DFT results

Calculations on a Ga_Zn center (site 2 of 2) in ordered Cd0.5Zn0.5S (R3m, rhombohedral) (on 1 of 8 sublattice sites) with MACE-MPA-0 (machine-learned potential) yield a substitution energy of 0.68 eV.
Calculations on an Y_Zr center (site 1 of 2) in a sheet of HfZr2TaS8 (on 1 of 4 sublattice sites) with DFT (r2SCAN) yield a substitution energy of -0.81 eV.